Mo6CoAg [Pm-3, no. 200], neutral Co-on-Ag antisite, supercell of 32 atoms by HSE06 (remark: doubtful) => total magnetic moment per cell 13.51 μ_B